bare Pt(111), W atom (in Cl3W; bonded to 3 Cl, and to 3 Pt of the surface) of the adsorbed product of the step WCl4* → WCl3* + Cl* (earlier: WCl5 dissociates at its bond to Cl), coverage 0.94 per nm²; r2SCAN+rVV10 (remark: the program warned about the relaxation's electronic state; the product may have lower forms); W-Cl bond distance: 2.27 Å; interatomic distance of the W-Pt bond (adsorbate to substrate): 2.55 Å; Δz above the uppermost heavy atom of the adsorbate-free surface: 2.1 Å